DFT results

Compound & Method & Remark & Result \\
\hline
F-43m ZnS(110) with a Fd-3m PrMg$_2$(110) overlayer & r2SCAN+rVV10 & this method failed a lab check: work of separation & interface separation energy 1.54 J/m2 \\
Fm-3m Li2O(111) on R-3c Al2O3(0001) & r2SCAN+rVV10 & - & interface separation energy 1.94 J/m2; minimum atom–atom distance between film and substrate 1.80 Å; interface dipole potential step ΔV -1.76 eV \\
P-3m1 BaMg$_2$P$_2$(0001) with a P2$_1$/m HfTe$_3$(001) overlayer & r2SCAN+rVV10 & this method failed a lab check: work of separation & interface separation energy 0.525 J/m2 \\
P6$_3$mc GaN(10-10) with a R-3m MgCN$_2$(01-12) overlayer & r2SCAN+rVV10 & - & interface separation energy 1.58 J/m2; minimum atom–atom distance between film and substrate 2.09 Å; interface dipole potential step ΔV -0.983 eV \\
Cmce LaOS(201) with a Fm-3m SrSe(100) overlayer & r2SCAN+rVV10 & - & interface separation energy 0.636 J/m2; minimum atom–atom distance between film and substrate 2.42 Å; interface dipole potential step ΔV 0.110 eV \\
Pna21 ZnGeN2(010) on Cmcm Ta3N5(110) & r2SCAN+rVV10 & - & interface separation energy 1.77 J/m2; minimum atom–atom distance between film and substrate 1.88 Å; interface dipole potential step ΔV 0.429 eV \\
Pm-3m TiRe(110) on Fm-3m MgO(100) & r2SCAN+rVV10 & this method failed a lab check: work of separation & interface separation energy 1.08 J/m2 \\
C2/m Ga$_2$O$_3$(100) with a Pm-3m NiAl(110) overlayer & r2SCAN+rVV10 & this method failed a lab check: work of separation & interface separation energy 0.996 J/m2 \\
Fm-3m CaO(100) with a Cmcm LaRh(111) overlayer & r2SCAN+rVV10 & this method failed a lab check: work of separation & interface separation energy 0.709 J/m2 \\
I4/mmm Ca$_4$As$_2$O(001) with a Fm-3m SrO(100) overlayer & r2SCAN+rVV10 & - & interface separation energy 0.660 J/m2; minimum atom–atom distance between film and substrate 2.34 Å; interface dipole potential step ΔV -1.80 eV \\
P2$_1$/c ZrO$_2$(110) with a P6/mmm ZrB$_2$(0001) overlayer, coincidence cell 2 & r2SCAN+rVV10 & this method failed a lab check: work of separation & interface separation energy 2.15 J/m2 \\
P-3m1 Sb$_2$Te(0001) with a Fm-3m ZrN(100) overlayer, coincidence cell 2 & r2SCAN+rVV10 & - & interface separation energy 0.992 J/m2; minimum atom–atom distance between film and substrate 2.99 Å; Φ(film) − Φ(substrate) -2.19 eV \\
P6$_3$/m Ba$_4$Ta$_2$O$_9$(0001) with a P-3m1 MgCl$_2$(0001) overlayer & r2SCAN+rVV10 & - & interface separation energy 0.167 J/m2; minimum atom–atom distance between film and substrate 3.38 Å; interface dipole potential step ΔV 0.133 eV \\
Cm InGa$_3$N$_4$(010) [wurtzite (11-20)] with a P6$_3$mc ZnO(11-20) overlayer & r2SCAN+rVV10 & - & interface separation energy 3.18 J/m2; minimum atom–atom distance between film and substrate 1.94 Å; interface dipole potential step ΔV 0.0629 eV \\
Fm-3m BaF$_2$(111) with a P4$_2$/mnm MoO$_2$(101) overlayer & r2SCAN+rVV10 & this method failed a lab check: work of separation & interface separation energy 0.981 J/m2 \\
R-3c InF$_3$(01-12) with an I4$_1$/amd Mo$_2$N(101) overlayer & r2SCAN+rVV10 & this method failed a lab check: work of separation & interface separation energy 2.01 J/m2 \\
Fm-3m BaTe(100) with a Pa-3 FeS$_2$(100) overlayer & r2SCAN+rVV10 & - & interface separation energy 0.475 J/m2; minimum atom–atom distance between film and substrate 3.14 Å; interface dipole potential step ΔV 0.738 eV \\
P-4m2 HgCdTe$_2$(100) [zincblende (110)] with a Cc Cu$_2$SiSe$_3$(010) overlayer & r2SCAN+rVV10 & - & interface separation energy 0.290 J/m2; minimum atom–atom distance between film and substrate 2.66 Å; interface dipole potential step ΔV 0.764 eV \\
I4$_1$/amd NbBO$_4$(110) with a Pm-3m HoHg(110) overlayer & r2SCAN+rVV10 & this method failed a lab check: work of separation & interface separation energy 2.40 J/m2 \\
P4$_2$/mnm Bi$_2$MgO$_6$(101) with a P6$_3$/mmc Ru(0001) overlayer & r2SCAN+rVV10 & this method failed a lab check: work of separation & interface separation energy 4.30 J/m2 \\
R-3m RbDyO$_2$(0001) with a Fm-3m CaF$_2$(111) overlayer, coincidence cell 2 & r2SCAN+rVV10 & - & interface separation energy 0.130 J/m2; minimum atom–atom distance between film and substrate 3.16 Å; interface dipole potential step ΔV 0.145 eV \\
P63/mmc WSe2(0001) on P3121 Se(10-10) & r2SCAN+rVV10 & - & interface separation energy 0.258 J/m2; minimum atom–atom distance between film and substrate 3.34 Å; interface dipole potential step ΔV 0.0165 eV \\
I4/mcm TlInSe$_2$(110) with a C2/m ZnV$_2$O$_6$(001) overlayer & r2SCAN+rVV10 & - & interface separation energy 0.386 J/m2; minimum atom–atom distance between film and substrate 2.46 Å; interface dipole potential step ΔV 1.83 eV \\
P-4m2 AlInAs$_2$(100) [zincblende (110)] with a P-3m1 MgI$_2$(0001) overlayer & r2SCAN+rVV10 & - & interface separation energy 0.178 J/m2; minimum atom–atom distance between film and substrate 3.72 Å; interface dipole potential step ΔV -0.203 eV \\